Simulation summary

Calculations on CoFe3O6 (space group R3, #146) with DFT-HSE06 yield a largest atomic moment of 3.94 μB, a magnetisation of 0.60 T and a lead of parallel spins over the best other order of -156 meV per magnetic atom.
With r2SCAN+rVV10, we obtain for Ta2BBr2 (space group P-3m1, #164) an energy of formation of -0.9 eV per atom.
With r2SCAN+rVV10, we obtain for NaEuGaF6 (space group P3, #143) a density of 5.48 g/cm³ and a cohesive energy of 4.70 eV/atom.
With r2SCAN+rVV10, harmonic, we obtain for ScH2(BH4) (space group Pban, #50) a lowest optical phonon at Γ (negative if imaginary) by r2SCAN of 132 cm⁻¹, a highest phonon at Γ without the LO shift by r2SCAN of 2440 cm⁻¹, a lowest phonon among the waves that double the cell (negative if imaginary) by r2SCAN of 74 cm⁻¹, a most imaginary phonon (negative, or 0 if there is none) by r2SCAN of 0 cm⁻¹, a top of the phonon spectrum by r2SCAN of 2462 cm⁻¹ and a mean phonon frequency by r2SCAN of 1027 cm⁻¹.
Calculations on LiCa2Pt2 (space group Immm, #71) with DFT-r2SCAN yield a density of 7.64 g/cm³, a cohesive energy of 4.31 eV/atom and a states at Fermi level of 0.31 per eV per atom.
With DFT-r2SCAN, we obtain for the (10-11) surface of Y2PdSi3 (space group P6/mmm) a work function of 3.2 eV.
Calculations on Lu7Ni2B4C7 (space group I4/mmm, #139) with DFT-r2SCAN yield an energy of formation of -0.6 eV per atom.
With r2SCAN+U, we obtain for alpha-quartz GeO2 (space group P3121) an energy of formation of -1.9 eV per atom. As measured, GeO2 (P3121) has a formation enthalpy of -537.6 kJ/mol (hexagonal).